DFT results

Calculations on RbNbO(SO4)2 in Pnma with r2SCAN yield an electron density of states mass of 8.9 m_e, an effective density of conduction states at 300 K of 6.7e+20 per cm³, a distance to the next conduction band of 0.00 eV, a hole mass of 32 m_e, a hole density of states mass of 19 m_e and an effective density of valence states at 300 K of 2e+21 per cm³.
With r2SCAN+rVV10, we obtain for C7H8Cl3N4ORe in P-1 an electron density of states mass of 7.8 m_e, an effective density of conduction states at 300 K of 5.4e+20 per cm³, a distance to the next conduction band of 0.00 eV, a hole mass of 11 m_e, a hole density of states mass of 13 m_e and an effective density of valence states at 300 K of 1.2e+21 per cm³.
With r2SCAN+U, we obtain for CsPb2MoF8 in P-1 an electron density of states mass of 0.90 m_e, an effective density of conduction states at 300 K of 2.1e+19 per cm³, a distance to the next conduction band of its spin of 0.47 eV, a hole density of states mass of 18 m_e, an effective density of valence states at 300 K of 1.9e+21 per cm³ and a distance to the next valence band of its spin of 0.12 eV.
With r2SCAN+rVV10, we obtain for LiTl3Pa2Te6 in C2/m an electron density of states mass of 7.9 m_e, an effective density of conduction states at 300 K of 5.6e+20 per cm³, a distance to the next conduction band of its spin of 0.00 eV, a hole density of states mass of 29 m_e, an effective density of valence states at 300 K of 3.9e+21 per cm³ and a distance to the next valence band of its spin of 0.00 eV.
Calculations on MnCr2VO6 in P1 with r2SCAN+U yield an electron density of states mass of 2.9 m_e, an effective density of conduction states at 300 K of 1.2e+20 per cm³, a distance to the next conduction band of its spin of 0.28 eV, a distance to the conduction bottom of the other spin of 0.86 eV, a hole mass of 2.9 m_e and a hole density of states mass of 3.3 m_e.
With r2SCAN, we obtain for Sr2Cu(SeO3)2Cl2 in #14 an electron density of states mass of 15 m_e, an effective density of conduction states at 300 K of 1.4e+21 per cm³, a distance to the next conduction band of its spin of 0.00 eV, a hole mass of 14 m_e, a hole density of states mass of 7.5 m_e and an effective density of valence states at 300 K of 5.2e+20 per cm³.
Calculations on TmYO2(OH)2 in #6 with r2SCAN yield an electron density of states mass of 0.49 m_e, an effective density of conduction states at 300 K of 8.6e+18 per cm³, a distance to the next conduction band of 0.50 eV, a hole mass of 1.6 m_e, a hole density of states mass of 2.4 m_e and an effective density of valence states at 300 K of 9.6e+19 per cm³.
Calculations on CdCrF5 in C2/c with r2SCAN+U yield an electron density of states mass of 2.0 m_e, an effective density of conduction states at 300 K of 6.9e+19 per cm³, a distance to the next conduction band of its spin of 0.72 eV, a hole density of states mass of 25 m_e, an effective density of valence states at 300 K of 3.2e+21 per cm³ and a distance to the next valence band of its spin of 0.10 eV.